ordered ZnSe$_{0.75}$Te$_{0.25}$ (Amm2, orthorhombic), Bi substituting for Te, 1 in 4 by r2SCAN+D4 => substitution energy E$_{sub}$ 2.26 eV
Pb7HgTe8 (Pmmm), Se substituting for Te (site 1 of 5), 1 in 16 by GGA-PBEsol => substitution energy E$_{sub}$ -0.26 eV
Ti$_4$GaSiC$_2$ (P$\bar{6}$m2, hexagonal), Hg substituting for Ga, 1 in 4 by GGA-PBEsol => substitution energy E$_{sub}$ 0.75 eV
Ga$_4$Al$_4$Te$_3$Se$_5$ (P3m1, trigonal), P substituting for Te (site 1 of 3), 1 in 9 by MACE-MPA-0+D3(BJ) (machine-learned potential) => substitution energy E$_{sub}$ 0.68 eV
La5Pb3C (P63/mcm), N substituting for C, 1 in 4 by r2SCAN+SOC => substitution energy E$_{sub}$ -2.56 eV
NaZnP (P6$_3$/mmc, hexagonal), Li substituting for Zn, 1 in 8 by GGA-PBEsol => substitution energy E$_{sub}$ 0.40 eV
Mg3Y4Ir (P4/mmm), Lu substituting for Y (14-fold site), 1 in 16 by PET-OMAD-S (machine-learned potential) => substitution energy E$_{sub}$ 0.26 eV
Nb$_3$Au$_2$ (I4/mmm, tetragonal), Ru substituting for Nb (next to 2 Au and 12 Nb), 1 in 15 by rev-vdW-DF2 (remark: doubtful: it includes the strain energy of another functional's geometry) => substitution energy E$_{sub}$ 0.21 eV